Calculated properties

PBEsol run on Ni5Ga2Si(100) surface (space group I4/mmm, tetragonal), 9.1 Å thick film finished: work function = 4.84 eV
r2SCAN+rVV10 run on Mo3VS6Se2 (space group P-6m2, hexagonal), Mo-site Bi (site 2 of 2), 1 of 9 replaced finished: lattice constant a = 3.275 Å, lattice constant c = 24.93 Å, mean distance from the doped site to its 6 nearest neighbours = 2.700 Å, change in volume per atom = 3.667 %
SOGGA run on Rh5Pt2(001) surface (space group I4/mmm, tetragonal), 13.4 Å thick film finished: work function = 5.59 eV
r2SCAN run on Mg2IrCuO6 (space group R3) finished: lattice constant a = 5.086 Å, lattice constant c = 13.58 Å
MACE-MPA-0 (machine-learned potential) run on Zr3SnO8 (space group I-42m, tetragonal) (remark: doubtful: the cell and its end members may not have kept one structure) finished: energy of mixing from ZrO2 and SnO2 in the P42/nmc structure = -10.37 meV/atom
PBEsol run on ScZr5Rh6(010) surface (space group Cmmm, orthorhombic), 20.7 Å thick film finished: work function = 3.97 eV
WC run on LaOsGe3(100) surface (space group I4mm, tetragonal), 8.8 Å thick film finished: work function = 4.09 eV
r2SCAN run on HgZn2S3(11-20) surface (space group R3m, rhombohedral), 5.8 Å thick film finished: ionization energy = 6.26 eV
PBEsol run on delafossite CuAlO2 (space group R-3m, rhombohedral), Cu-site Ta, 25% Ta doping (remark: doubtful: the moment doesn't fit the electron count, so bands are partly filled on this k-mesh) finished: net spin moment of the cell = 0.964 μB, largest spin moment on one atom = 0.244 μB
HSE06+D3 run on SbSeCl (space group P63mc, hexagonal), 2D sheet, layer number N = 1 (remark: doubtful) finished: electron affinity = 5.17 eV
r2SCAN run on V6RhCo (space group Pm-3, cubic), neutral Rh monovacancy, 32-atom supercell, referenced to the pure elements finished: defect formation energy = 4.81 eV
SevenNet-0 (machine-learned potential) run on Sr6Rh2Ag (space group P-31m) finished: shear modulus (Hill average) = 8.59 GPa, Young's modulus (Hill average) = 22.74 GPa, elastic constant C11 = 34.26 GPa, elastic constant C12 = 16.12 GPa, elastic constant C13 = 15.68 GPa, elastic constant C33 = 30.33 GPa
PBEsol run on MnGaGe (space group I4/mmm), (001) surface, 5.7 Å film finished: mean distance to the nearest neighbour = 2.601 Å, distance between the film's outermost nuclei = 3.698 Å, shortest distance between two atoms = 2.562 Å
r2SCAN run on Ru2PN3 (space group Pm) finished: volume = 10.4 Å³/atom
HISS run on SrCaNI (space group R-3m), (11-20) surface, 5.8 Å film finished: calculated band gap = 1.48 eV
PBEsol run on Zr5Zn2Sn (space group Fmmm), neutral Zr-on-Zn antisite, 32-atom cell, from the pure elements finished: defect formation energy = 0.41 eV
r2SCAN+D3(BJ) run on Au4FBr3 (space group Cmm2, orthorhombic), neutral Au monovacancy (next to 1 F), 32-atom supercell, referenced to the pure elements finished: defect formation energy = -0.06 eV
HSE12s run on Ca2PF(010) surface (space group Pmmn, orthorhombic), 4.2 Å thick film finished: electron affinity = 1.84 eV
PBEsol run on ScCoCuIn(110) surface (space group F-43m, cubic), 4.4 Å thick film finished: mean distance to the nearest neighbour = 2.423 Å, distance between the film's outermost nuclei = 2.503 Å, shortest distance between two atoms = 2.272 Å
PBEsol+D3(BJ) run on CdGa2GeO6(001) surface (space group C2/c, monoclinic), 7.9 Å thick film finished: ionization energy = 6.67 eV
HISS run on Ta2Te3 (space group C2/m), sheet, 1 layer finished: calculated band gap = 0.00 eV
rSCAN run on CaBiS2Br (space group C2/m), (110) surface, 7.7 Å film finished: ionization energy = 6.32 eV
r2SCAN+D3(BJ)-ATM run on Zr2S3 (space group C2/m, monoclinic), neutral Zr monovacancy (site 1 of 3), periodic cell with 30 atoms finished: density of states within about 0.4 eV of the Fermi level = 0.354 states/eV per atom
HSE06 run on TiRuP(10-10) surface (space group P-62m, hexagonal), 21.5 Å thick film finished: work function = 3.86 eV
vdW-DF-cx run on AlGaS3 (space group Cc) finished: calculated band gap = 2.70 eV
PBEsol run on Cs2K2CdAs2 (space group R-3m, rhombohedral) (remark: doubtful) finished: mean electronic relative permittivity = 5.421, long-wavelength refractive index (mean over directions) = 2.328
LDA run on CdSnO2 (space group Pm, monoclinic), neutral Cd monovacancy (site 3 of 3), 24-atom supercell, referenced to the pure elements (remark: doubtful: it includes the strain energy of another functional's geometry) finished: defect formation energy = 1.08 eV
HISS run on MgSe (space group R3m, rhombohedral), Se-site I (site 3 of 3), 1 of 12 replaced finished: calculated widest gap near the Fermi level = 2.598 eV, calculated gap between filled and empty levels = 0.637 eV, net spin moment of the cell = 1 μB, largest spin moment on one atom = 0.052 μB; vs measured: undoped MgSe (zinc blende, F-43m): band gap = 4.05 eV (300 K)
MACE-MPA-0 (machine-learned potential) run on Mn3FeB3C (space group Pm, monoclinic) finished: volume = 7.6 Å³/atom
MS-PBEl run on Mg3Y3Au2Ga (space group P-62m), (10-10) surface, 19.7 Å film (remark: doubtful) finished: density of states within about 0.2 eV of the Fermi level = 0.681 states/eV per atom
PBEsol run on La2TeH4 (space group R-3m, rhombohedral), neutral La monovacancy, 49-atom supercell, referenced to the pure elements finished: defect formation energy = 8.22 eV
r2SCAN run on Cu2InAlS2Se2 (space group C2, monoclinic) finished: volume = 21.3 Å³/atom